Simulation summary

Task: estimate the CCSD(T)//ωB97X-D3(BJ) result for gas-phase GeBrI$_3$ fragmenting into GeI$_3$ and atomic bromine (remark: not checked against measurements).
Answer: bond dissociation energy at 0 K 2.92 eV